| crystal | space group | case | method | remark | result |
|---|---|---|---|---|---|
| IrPtCuAl | F-43m | substitutional Fe impurity at the Pt site, 1 in 8 | PBEsol | - | D(E) averaged from about 0.4 eV below to about 0.4 eV above E_F 0.464 states/eV per atom; spin polarisation near the Fermi level -27.49 %; M_tot per cell 3.568 μ_B; maximum atom-resolved spin moment 2.682 μ_B |
| NbPd2Al | P4/mmm | substitutional Ge impurity at the Al site, 1 in 8 | r2SCAN | doubtful: the average over energy may be far from the value at the Fermi level itself, and can even change the other way | D(E) averaged from about 0.4 eV below to about 0.4 eV above E_F 0.596 states/eV per atom |
| Hf3RhCu2Al3 | P31m | - | HSE06 | - | D(E) averaged from about 0.4 eV below to about 0.4 eV above E_F 0.473 states/eV per atom |
| Ba2Zn2Al | C2/m | - | vdW-DF-cx | - | D(E) averaged from about 0.4 eV below to about 0.4 eV above E_F 0.748 states/eV per atom |
| MoIr6Rh | P-6m2 | - | r²SCAN+D3(BJ)-ATM | - | D(E) averaged from about 0.4 eV below to about 0.4 eV above E_F 0.951 states/eV per atom |
| CaPdRuGe2 | I-4m2 | - | r²SCAN+rVV10+SOC | - | D(E) averaged from about 0.4 eV below to about 0.4 eV above E_F 0.370 states/eV per atom |
| ScPdAuAg | I-4m2 | neutral Ag vacancy defect, 32-atom cell | r2SCAN | - | D(E) averaged from about 0.4 eV below to about 0.4 eV above E_F 0.426 states/eV per atom |
| Pd15AuNi8Zn8 | F-43m | - | r2SCAN | - | D(E) averaged from about 0.4 eV below to about 0.4 eV above E_F 0.663 states/eV per atom; spin polarisation near the Fermi level -63.53 %; maximum atom-resolved spin moment 0.833 μ_B |
| A15 Mo3Sn | Pm-3n | Y substituting for Mo, 1 in 24 | HSE06 | - | D(E) averaged from about 0.4 eV below to about 0.4 eV above E_F 0.443 states/eV per atom |
| Mn2Co3Ni3 | P4mm | substitutional Cu impurity at the Co site (next to 4 Co, 4 Mn and 4 Ni), 16.7% Cu | HSE12s | doubtful: the cell isn't fully relaxed | D(E) averaged from about 0.4 eV below to about 0.4 eV above E_F 0.289 states/eV per atom; spin polarisation near the Fermi level -25.26 %; M_tot per cell 32.78 μ_B; maximum atom-resolved spin moment 4.343 μ_B |
| Nb2TiSe6 | - | substitutional P impurity at the Se site (next to 1 Nb and 2 Ti) in a sheet, 1 in 18 | r²SCAN-L | - | D(E) averaged from about 0.4 eV below to about 0.4 eV above E_F 0.491 states/eV per atom |
| Au4In3SnSb4 | Cm | neutral In-on-Sb antisite defect (site 2 of 4), 36-atom cell | BEEF-vdW | - | D(E) averaged from about 0.4 eV below to about 0.4 eV above E_F 0.389 states/eV per atom |
| CoIrGeSi3 | Cm | - | SOGGA | - | D(E) averaged from about 0.4 eV below to about 0.4 eV above E_F 0.361 states/eV per atom |
| Ba3Sc2ZrO9 | P-3m1 | substitutional Mg impurity at the Sc site, 16.7% Mg | TM | - | D(E) averaged from about 0.4 eV below to about 0.4 eV above E_F 0.874 states/eV per atom |
| A15 Nb3Ir | - | substitutional Bi impurity at the Ir site, 1 in 8 | HSE06 | - | D(E) averaged from about 0.4 eV below to about 0.4 eV above E_F 0.612 states/eV per atom |
| Mn8FeNi3As4 | P-43m | - | PBEsol | - | D(E) averaged from about 0.4 eV below to about 0.4 eV above E_F 0.902 states/eV per atom; spin polarisation near the Fermi level 20.65 %; maximum atom-resolved spin moment 2.816 μ_B; energy of mixing ΔE_mix (reference states: Mn2FeAs and Mn2NiAs, both in space group F-43m) 1.401 meV per atom |
| Ti4Co7Ge6 | Im-3m | substitutional Ga impurity at the Ti site, 1 in 8 | r²SCAN+SOC | - | D(E) averaged from about 0.4 eV below to about 0.4 eV above E_F 0.697 states/eV per atom |
| Ti2Au | I4/mmm | neutral Au vacancy, 27-atom cell | r2SCAN | - | D(E) averaged from about 0.4 eV below to about 0.4 eV above E_F 0.694 states/eV per atom |
| LaPtAl | Pnma | - | r²SCAN-L | - | D(E) averaged from about 0.4 eV below to about 0.4 eV above E_F 0.533 states/eV per atom |
| Ba3Mg3Au6ZnCd2 | C2 | - | PBEsol | - | D(E) averaged from about 0.4 eV below to about 0.4 eV above E_F 0.478 states/eV per atom; energy of mixing ΔE_mix (reference states: BaMgAu2Zn and BaMgAu2Cd, both in space group C2) 5.378 meV per atom |
| rock-salt TaC | Fm-3m | Y substituting for Ta, 1 in 16 | LDA | - | D(E) averaged from about 0.4 eV below to about 0.4 eV above E_F 0.327 states/eV per atom |
| ZrCo4Pd | F-43m | substitutional Ni impurity at the Co site, 1 in 16 | r²SCAN+rVV10 | - | D(E) averaged from about 0.4 eV below to about 0.4 eV above E_F 0.946 states/eV per atom; spin polarisation near the Fermi level -61.97 %; M_tot per cell 23.72 μ_B; maximum atom-resolved spin moment 1.828 μ_B |
| Sc4Ga3Si | Pmm2 | neutral Sc vacancy (next to 3 Ga and 4 Si), 32-atom cell | LDA | - | D(E) averaged from about 0.4 eV below to about 0.4 eV above E_F 0.755 states/eV per atom |
| HfPd8Al2 | Immm | neutral Hf self-interstitial, 33-atom cell | r²SCAN+SOC | - | D(E) averaged from about 0.4 eV below to about 0.4 eV above E_F 0.289 states/eV per atom |